At the transition-state theory on RPBE with PBEsol's prefactor level, the Pt monomer at an A step (square microfacet) on Zr(0001) (remark: the same calculation in r2SCAN+rVV10 missed its lab check on barriers; the program warned about an electronic state; the slab's magnetism may be an artefact) shows a hop-over (roll-over) step-descent rate per path at 25 °C of 1.2e-06 s⁻¹, a hop-over (roll-over) step-descent rate per path at 100 °C of 0.0057 s⁻¹, a hop-over (roll-over) step-descent rate per path at 250 °C of 84 s⁻¹ and a hop-over (roll-over) step-descent rate per path at 400 °C of 17000 s⁻¹. At the transition-state theory on r2SCAN+rVV10 level, an isolated Ni adatom at the B-type step (triangular microfacet) on Cu(111) (remark: this method missed its lab check on barriers) shows a hop-over (roll-over) step-descent rate per path at 25 °C of 470 s⁻¹, a hop-over (roll-over) step-descent rate per path at 100 °C of 42000 s⁻¹, a hop-over (roll-over) step-descent rate per path at 250 °C of 7e+06 s⁻¹ and a hop-over (roll-over) step-descent rate per path at 400 °C of 1.2e+08 s⁻¹. At the transition-state theory on PBEsol with r2SCAN+rVV10's prefactor level, an isolated Ru adatom at the B-type step (triangular microfacet) on Re(0001) (remark: the same calculation in r2SCAN+rVV10 missed its lab check on barriers) shows a hop-over (roll-over) step-descent rate per path at 25 °C of 0.011 s⁻¹, a hop-over (roll-over) step-descent rate per path at 100 °C of 9.3 s⁻¹, a hop-over (roll-over) step-descent rate per path at 250 °C of 19000 s⁻¹ and a hop-over (roll-over) step-descent rate per path at 400 °C of 1.3e+06 s⁻¹. At the transition-state theory on r2SCAN+rVV10 level, an isolated In adatom at the B-type step (triangular microfacet) on Ag(111) (remark: this method missed its lab check on barriers) shows a hop-over (roll-over) step-descent rate per path at 25 °C of 3.2e+06 s⁻¹, a hop-over (roll-over) step-descent rate per path at 100 °C of 4.1e+07 s⁻¹, a hop-over (roll-over) step-descent rate per path at 250 °C of 7.3e+08 s⁻¹ and a hop-over (roll-over) step-descent rate per path at 400 °C of 3.6e+09 s⁻¹.